First-principles data

We ran PET-OMat-S (machine-learned potential) on NbTaHf2C2N2 in #160 (1 + 1 superlattice) and found that its heat of formation is -1.2 eV/atom. We ran PBE on CsSnClIBr in Pmmm (1 + 1 superlattice) (remark: doubtful: it includes the strain energy of another functional's geometry) and found that its heat of formation is -1.2 eV/atom. When CuLiAg2Ti4 in #99 (2 + 2 superlattice) is calculated with PBE, the heat of formation is 0.0 eV/atom. When BiNaTeSe in #156 (4 + 4 superlattice) is calculated with PBE, the heat of formation is -0.5 eV/atom. When Mg3AsP in #156 (1 + 1 superlattice) is calculated with MACE-MPA-0 (machine-learned potential), the heat of formation is -0.6 eV/atom. When PtPdGeSi in #6 (2 + 2 superlattice) is calculated with r²SCAN, the heat of formation is -0.5 eV/atom. When a freestanding sheet of ZrS2 is calculated with PBE+rVV10L (remark: doubtful: it includes the strain energy of another functional's geometry), the heat of formation is -1.6 eV/atom. We ran LDA on HfZrTa2S8 in P2/m (remark: doubtful: it includes the strain energy of another functional's geometry) and found that its heat of formation is -1.4 eV/atom. When Ba3SrSb2 in Immm is calculated with PBE, the heat of formation is -0.9 eV/atom. We ran RPBE on hexagonal NiMnSi (remark: doubtful: it includes the strain energy of another functional's geometry) and found that its heat of formation is -0.4 eV/atom. When WNbS2Se2 in #6 is calculated with r²SCAN (remark: doubtful: it includes the strain energy of another functional's geometry), the heat of formation is -0.9 eV/atom. We ran r²SCAN+rVV10 on a freestanding sheet of WS2 and found that its heat of formation is -0.9 eV/atom.